Formula	System	Theory	Remark	Mean ICOHP of the intact back bonds to Cu before the modification (lifted surface O bonded to 2 H of the added atoms) [eV]	Mean ICOHP of the intact back bonds to Cu after the modification (lifted surface O bonded to 2 H of the added atoms) [eV]
clean (111) surface of Cu2O following HBr adsorption to a coverage of 7.3 molecules/nm²	1.24 nm² cell	r2SCAN+rVV10	a rebuilt layer, which a real surface needn't reach; from a provisional projection	-3.28	-1.33